First-principles data

formula	symmetry	case	theory	remark	CBM effective mass [m₀]
Hf2GeSiO8	No. 44	-	PBEsol	-	0.41
HfSSe	No. 12	-	rev-vdW-DF2	doubtful	0.47
Al3P2As	No. 31	-	LDA	doubtful	0.32
Hf2SnS6	No. 12	sheet, 1-layer slab	LDA	-	0.46
Sc2Ge2S5	P-3m1	sheet, 1 layer	rev-vdW-DF2	-	0.26
InGaAl4P6	C222	-	PBEsol	doubtful	0.36
CdH2O2	P-3m1	sheet, 1 layer	LDA	-	0.43
jadeite (NaAlSi2O6)	No. 15	-	PBEsol	-	0.43
K3Mg2CdF9	No. 164	-	PBEsol	-	0.58
Mg2Cd2Se3S	No. 8	-	PBEsol	-	0.14
Zn2Cd2Se2STe	No. 25	-	PBE	-	0.08
SnGe2SeTe2	P3m1	-	vdW-DF	-	0.26
Cs3KTl4O4	No. 1	-	r²SCAN	-	0.45
BaSrCd2As4O14	No. 1	-	PBE	-	0.38
In3GaSe2S2	No. 156	-	LDA	-	0.09
Hf3S5Se	No. 8	sheet, 1-layer slab	GLLB-SC	doubtful	0.44
Ag4Pb2HfSnSe8	No. 5	-	PBEsol	-	0.60
TiSiO4	No. 119	-	PW91	doubtful	1.07
Mg4Cd3O7	No. 12	-	r²SCAN+rVV10	-	0.27
Tl2O	No. 166	-	rVV10	doubtful	0.16
MgZnGe2O6	No. 8	-	PBE	-	0.23
spinel ZnIn2O4	No. 227	-	PBE	-	0.17
ZnTiO3	Pna21	-	PBE	-	1.78
Sc5InN6	C2/m	-	optB88-vdW	-	0.36
HfZrSn2S8	Pm	-	LDA	-	0.70
BiSbSeTe2	R3m	sheet, 2 layers	LAK	doubtful: differences from other cells or methods may come from unequal k-meshes, smearings or other settings	0.11
Sr2SnTiO6	No. 225	-	mBJ	-	0.47
Y4Sc2InGaN8	No. 8	-	PBEsol	-	0.31
Ba2HF3	No. 160	-	PBEsol	-	1.59
NbSeSBr2	C2/m	sheet, 2 layers	r²SCAN+D3(BJ)	-	0.99
InGaAlAs3	No. 44	-	PBEsol	doubtful: the gap is so narrow that the bands may be inverted	0.02
ordered Sb2Se1.5S1.5	No. 31	-	PBE+D3	-	0.45